DFT results

compound  system  theory  remark  result
the reaction MoF* + H* → Mo* + HF* on Si-terminated hexagonal MoSi2(10-11)  -  RPBE//rev-vdW-DF2  this method puts whole depositions too far uphill  reaction energy for separately adsorbed reactants and products 1.98 eV
bare Ru(0001)  reaction RuCpEt(CO)2 → C9H9O2Ru* + H* (by C-H scission; RuCpEt(CO)2 = dicarbonyl(cyclopentadienyl)(ethyl)ruthenium), 1.01 nm² cell  rev-vdW-DF2//r2SCAN+rVV10  not checked against measurements  ΔE_rxn (separated reactants → adsorbed products) -3.07 eV
surface step MoI2* + H* ⟶ MoI* + HI* on Mo3Si(110) terminated by Si  -  optB88-vdW//rev-vdW-DF2  this method puts whole depositions too far uphill  reaction energy for separately adsorbed reactants and products 1.39 eV
*CH2CHCH2 → *CH2CHCH + *H over Ir(211)  -  rev-vdW-DF2  not checked against measurements  reaction energy for separately adsorbed reactants and products -0.09 eV
the reaction Si2Cl6* → SiCl2SiCl3* + Cl* on Ni/Si-terminated NiSi(111)  -  rev-vdW-DF2  not checked against measurements  reaction energy for separately adsorbed reactants and products -1.60 eV
H abstraction from adsorbed AlH3(N(CH3)3), giving AlH2(N(CH3)3)* + H*, on Al/Ni-terminated NiAl(110)  -  r2SCAN+rVV10//rev-vdW-DF2  this method puts whole depositions too far uphill  reaction energy for separately adsorbed reactants and products -0.17 eV
a-InGaZnO4 with 6.9 OH/nm²  reaction O-H* + O-SiH2(NEt2)* → (O)2SiH2* + HNEt2 (later ligand exchange; following O-H* + SiH2(NEt2)2 → O-SiH2(NEt2)* + HNEt2; the grafted Si is bonded to one O of the surface), surface cell area 1.16 nm²  HSE06-D3(BJ)//r2SCAN+rVV10  not checked against measurements; one patch of a glass that a learned potential made  energy change of reaction to the separated products at the most favorable site identified 0.24 eV
H atom transfer from adsorbed C2H4 to the Si-terminated CoSi2(111) surface, leaving CH2CH*  -  rev-vdW-DF2  not checked against measurements  reaction energy for separately adsorbed reactants and products -0.22 eV
the reaction CHNH2* → NH2* + CH* on Al-terminated θ-CuAl2(001)  -  r2SCAN+rVV10//rev-vdW-DF2  not checked against measurements  reaction energy for separately adsorbed reactants and products -0.98 eV
Cl atom transfer from adsorbed AlH(CH3)2Cl to the Al-terminated Al3Ta(110) surface, leaving AlH(CH3)2*  -  r2SCAN+rVV10//rev-vdW-DF2  this method puts whole depositions too far uphill  reaction energy for separately adsorbed reactants and products -0.30 eV
elementary step AlH(CH3)2Cl* → AlH(CH3)Cl* + CH3* on Al3Sc(111) with mixed Al/Sc termination  -  optB88-vdW//rev-vdW-DF2  this method puts whole depositions too far uphill  reaction energy for separately adsorbed reactants and products 0.10 eV
*CH2CHCO → *CH2CCO + *H over Rh(111)  -  rev-vdW-DF2  not checked against measurements  reaction energy for separately adsorbed reactants and products 0.21 eV
bare TiN(100)  reaction MoCl5 → MoCl4* + Cl* at a full inhibitor layer of acetylacetone (enol) (bound by Hacac → C5H7O2* + ½ H2; 3.4 per nm²), less one molecule per cell,, 1.78 nm² cell  optB88-vdW//r2SCAN+rVV10  not checked against measurements  ΔE_rxn (separated reactants → adsorbed products) -4.74 eV
the reaction MoO(NH)(OH)* → Mo(NH)(OH)* + O* on Mo/N-terminated β-Mo2N(001)  -  optB88-vdW//rev-vdW-DF2  this method puts whole depositions too far uphill  reaction energy for separately adsorbed reactants and products 0.22 eV
Br atom transfer from adsorbed SiBrCH3 to the Si-terminated NbSi2(10-12) surface, leaving SiCH3*  -  rev-vdW-DF2  not checked against measurements  reaction energy for separately adsorbed reactants and products -0.96 eV
dried amorphous SiO2, with strained, exposed Si and 1.4 free OH per nm²  reaction MoCl5 → MoCl4* + Cl* (opening one of the surface's Si-O bonds), 1.45 nm² cell  r2SCAN+rVV10  not checked against measurements; one patch of a glass that a learned potential made; the slab has a lower form  ΔE_rxn (separated reactants → adsorbed products) -3.15 eV